DFT results

Compound & Symmetry & Case & Method & Remark & Result \\
\hline
titanium telluride Ti$_3$Te$_4$ & C2/m, monoclinic & dilute Sn impurity & r2SCAN+rVV10 & it replaces Te & enthalpy of dissolution per solute atom at saturation 0.78 eV; solute relaxation volume -4.9 Å³ per solute atom \\
YB12 & Fm-3m & dilute Cu solute & r2SCAN & it replaces Y & enthalpy of dissolution per solute atom at saturation 2.71 eV; solute relaxation volume -1.1 Å³ per solute atom; strongest impurity–vacancy binding energy (vacancy on a neighbouring site) 0.66 eV \\
tungsten iron boride WFeB & Pnma, orthorhombic & dilute Rh impurity & r2SCAN & it replaces Fe & enthalpy of dissolution per solute atom at saturation 1.14 eV; solute relaxation volume 3.7 Å³ per solute atom; magnetic moment of the solute atom 0.1 μ_B \\
zirconium rhodium telluride Zr$_6$RhTe$_2$ & P$\bar{6}$2m, hexagonal & dilute Pt impurity & r2SCAN & it replaces Rh & enthalpy of dissolution per solute atom at saturation -0.04 eV; solute relaxation volume 1.5 Å³ per solute atom \\
orthorhombic dinickel germanide & - & dilute V impurity & r2SCAN & it replaces Ni & enthalpy of dissolution per solute atom at saturation 0.58 eV; solute relaxation volume 4.7 Å³ per solute atom; magnetic moment of the solute atom 1.6 μ_B \\
In4Sb3As & P-43m & dilute V solute & r2SCAN+rVV10 & it replaces In & enthalpy of dissolution per solute atom at saturation 1.57 eV; solute relaxation volume -12.6 Å³ per solute atom; magnetic moment of the solute atom 2.0 μ_B \\
pyrite-type platinum dibismuthide & - & dilute Ir impurity & r2SCAN+rVV10 & it replaces Pt & enthalpy of dissolution per solute atom at saturation 0.18 eV; solute relaxation volume -3.6 Å³ per solute atom \\
NbSiAs & P4/nmm, tetragonal & dilute $\mathrm{B_{Si}}$ & r2SCAN & - & enthalpy of dissolution per solute atom at saturation 1.08 eV; solute relaxation volume -8.2 Å³ per solute atom \\
Mo2N & I41/amd & dilute F solute on N's site & r2SCAN & - & enthalpy of dissolution per solute atom at saturation 3.12 eV; solute relaxation volume 4.6 Å³ per solute atom \\
Nb-Ga-Sn compound Nb$_5$GaSn$_2$ & I4/mcm, tetragonal & dilute Y impurity & r2SCAN & it replaces Nb & enthalpy of dissolution per solute atom at saturation 1.58 eV; solute relaxation volume 10.6 Å³ per solute atom \\
calcium nickel carbide Ca$_4$Ni$_3$C$_5$ & C2/m, monoclinic & dilute Hf impurity & r2SCAN & it replaces Ca & enthalpy of dissolution per solute atom at saturation 2.35 eV; solute relaxation volume -6.8 Å³ per solute atom; magnetic moment of the solute atom 0.2 μ_B \\
GaTi$_2$C MAX phase & - & dilute Au impurity & r2SCAN & it replaces Ga & enthalpy of dissolution per solute atom at saturation 0.44 eV; solute relaxation volume 0.6 Å³ per solute atom \\
V3GeC & Cmcm & dilute Cu solute & r2SCAN & it replaces Ge & enthalpy of dissolution per solute atom at saturation 0.45 eV; solute relaxation volume -1.6 Å³ per solute atom \\
florenskyite (FeTiP) & - & dilute Si impurity & r2SCAN & it replaces P & enthalpy of dissolution per solute atom at saturation -0.07 eV; solute relaxation volume 2.4 Å³ per solute atom \\
CaGaN & P4/nmm & dilute Cu solute & r2SCAN & it replaces Ga & enthalpy of dissolution per solute atom at saturation 0.81 eV; solute relaxation volume -2.4 Å³ per solute atom \\
HfTi3N4 & Pm-3m & dilute Si solute & r2SCAN & it replaces Hf & enthalpy of dissolution per solute atom at saturation 2.12 eV; solute relaxation volume -9.7 Å³ per solute atom \\
1T-palladium ditelluride & - & dilute Mn impurity & r2SCAN+rVV10 & it replaces Pd & enthalpy of dissolution per solute atom at saturation 0.23 eV; solute relaxation volume -0.1 Å³ per solute atom; magnetic moment of the solute atom 3.8 μ_B \\
niobium silicide Nb$_3$Si & I$\bar{4}$, tetragonal & dilute Ti impurity & r2SCAN & it replaces Nb & enthalpy of dissolution per solute atom at saturation 0.28 eV; solute relaxation volume -1.1 Å³ per solute atom \\
Nb$_3$B$_3$C & Cmcm, orthorhombic & dilute $\mathrm{Zr_{Nb}}$ & r2SCAN & - & enthalpy of dissolution per solute atom at saturation 0.26 eV; solute relaxation volume 3.3 Å³ per solute atom \\
dicobalt silicide & Pnma, orthorhombic & dilute P impurity & r2SCAN & it replaces Si & enthalpy of dissolution per solute atom at saturation 0.36 eV; solute relaxation volume -0.6 Å³ per solute atom \\
L10 PdMn & P4/mmm, tetragonal & dilute Ge impurity & r2SCAN & it replaces Mn & enthalpy of dissolution per solute atom at saturation 0.68 eV; solute relaxation volume 1.4 Å³ per solute atom \\
ThCr2Si2-type Co$_2$SrSi$_2$ & I4/mmm, tetragonal & dilute Ba impurity & r2SCAN & it replaces Sr & enthalpy of dissolution per solute atom at saturation 0.44 eV; solute relaxation volume 6.4 Å³ per solute atom \\
Ti$_8$ON$_7$ & Fm$\bar{3}$m, cubic & dilute Cu impurity & r2SCAN & it replaces Ti & enthalpy of dissolution per solute atom at saturation 3.16 eV; solute relaxation volume -0.3 Å³ per solute atom \\
strontium gold silicide SrAu$_2$Si$_2$ & I4/mmm, tetragonal & dilute $\mathrm{B_{Si}}$ & r2SCAN & - & enthalpy of dissolution per solute atom at saturation 2.00 eV; solute relaxation volume -10.4 Å³ per solute atom \\
TaCr2 & P63/mmc & dilute Ga solute & r2SCAN & it replaces Cr & enthalpy of dissolution per solute atom at saturation 0.01 eV; solute relaxation volume 1.2 Å³ per solute atom \\
titanium trialuminide & I4/mmm, tetragonal & dilute Ni impurity & r2SCAN & it replaces Al & enthalpy of dissolution per solute atom at saturation 0.52 eV; solute relaxation volume -5.8 Å³ per solute atom \\
L12 Pt$_3$Co & - & dilute Cu impurity & r2SCAN & it replaces Co & enthalpy of dissolution per solute atom at saturation 0.00 eV; solute relaxation volume -0.7 Å³ per solute atom \\
tantalum mononitride & P$\bar{6}$2m, hexagonal & dilute Al impurity & r2SCAN & it replaces Ta & enthalpy of dissolution per solute atom at saturation 2.14 eV; solute relaxation volume -3.5 Å³ per solute atom \\
Sc-Ni-Sn compound ScNiSn & P$\bar{6}$2m, hexagonal & dilute Si impurity & r2SCAN & it replaces Sn & enthalpy of dissolution per solute atom at saturation 0.58 eV; solute relaxation volume -8.9 Å³ per solute atom \\
FeB-type TiSi & Pnma & dilute Ba solute & r2SCAN & it replaces Ti & enthalpy of dissolution per solute atom at saturation 6.20 eV; solute relaxation volume 25.9 Å³ per solute atom \\
Ni-Cu compound NiCu$_7$ & Fm$\bar{3}$m, cubic & dilute Fe impurity & r2SCAN & it replaces Cu & enthalpy of dissolution per solute atom at saturation 0.99 eV; solute relaxation volume 1.3 Å³ per solute atom; magnetic moment of the solute atom 3.1 μ_B \\
Ti-W compound Ti$_3$W & Fm$\bar{3}$m, cubic & dilute Mn impurity & r2SCAN & it replaces W & enthalpy of dissolution per solute atom at saturation -0.53 eV; solute relaxation volume 0.9 Å³ per solute atom; magnetic moment of the solute atom -3.6 μ_B \\